{"formula": "RbKCa2F6", "sg": "Fm-3m", "case": "+1% uniaxial strain along [001]", "xc": "HSE06@PBE", "calculated smallest direct gap [eV]": 8.524}